We ran rev-vdW-DF2 on the reaction Ru(EtCp)2* → Ru(EtCp)* + (EtCp)* on Al-terminated RuAl(100) precovered with 2.5 CH3 per nm² (in-plane cell area 1.61 nm²) (remark: the saddle has no imaginary mode on a rigid slab; DFT didn't follow the whole path) and found that its r(Ru···C) of the scissile bond in the transition structure is 2.81 Å, its net atomic Bader charges summed over the adsorbate in the transition state is -1.48 e and its ZPE difference between transition state and initial state is -0.15 eV.